compound  symmetry  system  theory  remark  result
CuNiCo6Al4  I4/mmm  -  HSE12s  doubtful: the cell isn't fully relaxed  magnetization M 0.96 Bohr magnetons per atom
(11-20)-oriented AlGa3PSb3 surface  P3m1  10.5 Å slab  DFT (LDA)  doubtful: it includes the strain energy of another functional's geometry  γ_surf 0.58 J/m^2
orthorhombic CuSrO2  -  -  BEEF-vdW  doubtful: it includes the strain energy of another functional's geometry  enthalpy of formation -1.78 eV per atom
K5F4Cl  R-3m  neutral vacancy on the K sublattice (site 2 of 3), 40-atom host supercell  DFT-r2SCAN  -  total spin magnetic moment of the cell 1 μ_B; largest local magnetic moment (spin contribution) 0.283 μ_B
B20 nickel monosilicide  P213  Ti substitutional on Ni, 1/16 substitution  DFT-HSE06  doubtful: the average over energy may be far from the value at the Fermi level itself, and can even change the other way  density of states N(E) averaged over approximately E_F ± 0.4 eV 0.211 states/eV per atom
ZnTi4Ge7  I-4m2  -  DFT-HSE06  -  density of states N(E) averaged over approximately E_F ± 0.4 eV 0.319 states/eV per atom
ZrHf5C3N3  Amm2  neutral vacancy on the C sublattice (next to 6 Hf), 24-atom cell, μ_i = μ_i(pure element)  DFT-PBEsol  -  formation enthalpy 1.72 eV
CsH2I  Pmmn  (010) surface, 11.1 Å film  DFT-r2SCAN  -  fraction of incident light absorbed by the unsupported film at 589 nm 0.000 %; fraction of incident light absorbed by the unsupported film at 193 nm 10.18 %
SnAgNi2  -  (100) surface slab, approximately 9 Å in thickness, {0001}-oriented with respect to the parent hexagonal axes  WC  -  density of states N(E) averaged over approximately E_F ± 0.2 eV 0.726 states/eV per atom
(100)-oriented HfScMg surface  P4/nmm  7.9 Å slab  DFT-PBEsol  -  γ_surf 1.47 J/m^2
AuRh4La2As3  P-4m2  neutral Rh self-interstitial, 30-atom cell, μ_i = μ_i(pure element)  PET-MAD-S 1.6 (machine-learned potential)  -  formation enthalpy 1.46 eV
Sr2IrGaO6  C2/m  -  MACE-MPA-0 (machine-learned potential)  -  volume 12.4 Å³ per atom
AgNa5As2  C2/m  -  DFT-r2SCAN  -  unit cell dimension a 8.693 Å; lattice parameter b 5.014 Å; length of lattice vector c 9.077 Å; theoretical density 3.300 g cm⁻³; average distance from each atom to its closest neighbor 2.833 Å; average distance from Ag to its 2 nearest neighbors 2.494 Å
Pt7MoN16  P1  close dopant pair  DFT-PBEsol  doubtful  energy change ΔE on forming the pair from isolated defects -1.072 eV
In2B2PAs3  Cm  -  DFT (LDA)  doubtful: it includes the strain energy of another functional's geometry  enthalpy of formation 0.18 eV per atom
elpasolite CuNaK2F6  -  Au substitutional on Cu, 1/4 substitution  DFT-HSE06  -  theoretical width of the largest electronic gap close to E_F 2.963 eV; theoretical electronic gap between occupied and empty levels 1.156 eV; total spin magnetic moment of the cell 4 μ_B; largest local magnetic moment (spin contribution) 1.204 μ_B
WMoCr4S4Se8  Cm  -  DFT-PBEsol  -  largest local magnetic moment (spin contribution) 0.000 μ_B
Ge9C  Cm  (010) surface, 3.9 Å film  DFT-r2SCAN  -  average distance from each atom to its closest neighbor 2.213 Å; film thickness (nucleus to nucleus) 2.934 Å; shortest interatomic distance 1.879 Å
Ge3Si11C2  P1  N substitutional on C (next to 4 Si), 1/4 substitution  DFT-HSE06  -  density of states N(E) averaged over approximately E_F ± 0.4 eV 0.107 states/eV per atom
CoCuAl  F-43m  Zn substituting for Cu, 1 in 8  DFT-PBEsol  -  substitutional energy 0.00 eV
(100)-oriented HgCd4Te5 surface  I-4m2  9.2 Å slab  HSE12s  -  electron affinity χ 3.80 eV
Bi2SrBa3S  Immm  -  DFT-HSE06  -  average distance from Ba to its 2 nearest neighbors 3.221 Å
(11-20)-oriented CuNaBrI surface  P3m1  6.5 Å slab  BEEF-vdW  -  ionization energy 5.60 eV
Cu2TlCsCl4  I222  -  r²SCAN+SOC  -  hole eff. mass (directional harmonic avg.) 2.176 m_e